DFT results

We ran LDA on Cl substituting for Se (site 5 of 6) in Rb2ZnP2Se6 (space group P-1) (1 in 24) (remark: doubtful: it includes the strain energy of another functional's geometry) and found that its substitution energy E_sub is -0.3 eV.
We ran PBEsol on neutral V_Cd in cubic FrCdCl3 (space group Pm-3m) (40-atom cell) (remark: doubtful: the moment doesn't fit the electron count, so bands are partly filled on this k-mesh) and found that its cell spin magnetic moment is 0.746 μB and its maximum atom-resolved spin moment is 0.053 μB.
When the (101) surface of Rb2PdI6 (space group I4/m) (12.7 Å film) is calculated with mTASK, the calculated direct gap Eg,dir is 0.996 eV.
When trigonal Ti3SiO8 (space group P3m1) is calculated with HSE06, the electron band mass is 1.23 m₀.
When Ag_Cd in rhombohedral CdGaSbSe (space group R3m) (14.3% Ag) is calculated with LDA, the calculated HOMO-LUMO energy gap ΔEHL is 0.000 eV.
When In_Sn in hexagonal Zr5Sn3Si (space group P63/mcm) (1 in 12) is calculated with PET-MAD-S 1.6 (machine-learned potential), the substitution energy E_sub is 0.7 eV.
When cubic Ga4PBi3 (space group P-43m) is calculated with HSE06, the electronic DOS in a window of about ±0.4 eV centered on the Fermi energy is 0.046 states/eV per atom.
When tetragonal BeZnSi2As4 (space group I-4) is calculated with PBEsol+D3(BJ), the calculated widest band gap in the vicinity of the Fermi level is 1.054 eV and the calculated HOMO-LUMO energy gap ΔEHL is 1.054 eV.
We ran HSE06 on orthorhombic Sc2MnTeO8 (space group Cmmm) and found that its calculated widest band gap in the vicinity of the Fermi level is 2.204 eV, its calculated HOMO-LUMO energy gap ΔEHL is 2.204 eV and its maximum atom-resolved spin moment is 2.784 μB.
We ran HSE06 on a (010)-oriented surface of monoclinic Cu2InSeS2 (space group Cc) (17.4 Å film) (remark: doubtful: it includes the strain energy of another functional's geometry) and found that its specific surface energy is 0.5 J m⁻².
When a (010)-oriented surface of monoclinic CaTiF6 (space group C2/m) (11.6 Å film) is calculated with LDA, the specific surface energy is 0.6 J m⁻².
When neutral V_Sr in tetragonal SrPdRhGe2 (space group I-4m2) (25-atom cell, from the pure elements) is calculated with PET-MAD-S 1.6 (machine-learned potential), the formation energy is 3.2 eV.
When monoclinic Sc2Mn3Zn3Cd (space group Cm) is calculated with HISS, the calculated band gap Eg is 0.0 eV.
When the (100) surface of SrAg2SbAs (space group P4/nmm) (11.5 Å film) is calculated with HISS, the WF is 4.4 eV.
We ran HSE06 on neutral V_F in cubic K2NiF6 (space group Fm-3m) (36-atom cell) and found that its calculated widest band gap in the vicinity of the Fermi level is 3.472 eV, its calculated HOMO-LUMO energy gap ΔEHL is 3.472 eV, its cell spin magnetic moment is 1 μB and its maximum atom-resolved spin moment is 0.831 μB.
We ran HSE06 on a (11-20)-oriented surface of rhombohedral K4BeP2 (space group R-3m) (5.5 Å film) and found that its IP is 2.2 eV.
When neutral Co_i in tetragonal HfCoAl2 (space group P4/mmm) (32-atom cell) is calculated with r2SCAN+rVV10 (remark: doubtful), the cell spin magnetic moment is 6.755 μB.
We ran r2SCAN on neutral Ir_Pt in monoclinic La8RuIrPt2 (space group P2/m) (24-atom cell) and found that its avg. 1NN radial relaxation around the defect (+ outward, − inward) is -0.066 Å and its greatest distance moved by any host atom is 0.122 Å.
When the (110) surface of MoNiAu2 (space group P4mm) (3.9 Å film) is calculated with PBEsol, the WF is 4.9 eV.
Measurements on CuCNS (β, R3m) find an optical gap of 3.6 eV (p-type, absorption edge at 345 nm, diffuse reflectance). When Cd_Cu in rhombohedral beta-CuCNS (12.5% Cd) is calculated with PBEsol, the calculated widest band gap in the vicinity of the Fermi level is 1.197 eV and the calculated HOMO-LUMO energy gap ΔEHL is 0.000 eV.
We ran PBEsol on Pb_Ga in tetragonal Ga2Se2Te (space group I41md) (1 in 12) and found that its substitution energy E_sub is 1.4 eV.
When orthorhombic Nb2MoReS8 (space group Imm2) is calculated with r2SCAN-L, the electronic DOS in a window of about ±0.4 eV centered on the Fermi energy is 0.514 states/eV per atom.
We ran HSE06 on hexagonal Zr4ZnInC2 (space group P-6m2) and found that its electronic DOS in a window of about ±0.4 eV centered on the Fermi energy is 0.425 states/eV per atom.
We ran PBEsol on triclinic ordered TiTa0.5Nb1.5 (space group P-1) and found that its electronic DOS in a window of about ±0.4 eV centered on the Fermi energy is 1.461 states/eV per atom, its Voigt–Reuss–Hill shear modulus is 39.74 GPa, its Hill-averaged Young's modulus is 110.1 GPa, its Poisson's ratio νH in the Hill approximation is 0.386, its isotropic aggregate VP is 4.885 km s⁻¹ and its shear sound speed (polycrystalline) is 2.107 km s⁻¹.
When neutral Li_i in cubic Sc2MnS4 (space group Fd-3m) (28-atom cell, from the pure elements) is calculated with MACE-MPA-0 (machine-learned potential) (remark: not the ground state), the formation energy is -0.7 eV.
We ran PBEsol+DMFT on FeIrPt6 (space group I4/mmm) and found that its highest long-lived on-site d-electron moment in the paramagnetic (PM) phase is 2.821 μB and its largest equal-time local magnetic moment of any d shell is 2.995 μB.
We ran HSE06 on Sr2Ni4GeSi (space group P-3m1) and found that its electronic DOS in a window of about ±0.4 eV centered on the Fermi energy is 0.429 states/eV per atom.
When the (100) surface of Sr3InAlSi2 (space group Imm2) (8.5 Å film) is calculated with HSE12, the electronic DOS in a window of about ±0.2 eV centered on the Fermi energy is 0.219 states/eV per atom.
When neutral O_i in rhombohedral ordered In0.5GaAl0.5O3 (space group R-3) (40-atom cell) is calculated with HSE06 (remark: doubtful: the cells may differ in a second way, such as a distortion that only some of them made, so their differences needn't come from the stated change), the calculated widest band gap in the vicinity of the Fermi level is 4.093 eV and the calculated HOMO-LUMO energy gap ΔEHL is 4.093 eV.
When tetragonal Ta8Co (space group I4/mmm) is calculated with PET-OMat-S (machine-learned potential) (remark: without LO-TO splitting), the maximum zone-center phonon frequency (no LO-TO splitting) is 167 cm^-1.
When trigonal ordered Na0.5Li1.5CO3 (space group P-3m1) is calculated with PBEsol, the V/N is 11 Å^3/atom.
We ran r2SCAN on trigonal Ta2TiC3 (space group P-3m1) and found that its electronic DOS in a window of about ±0.4 eV centered on the Fermi energy is 0.296 states/eV per atom.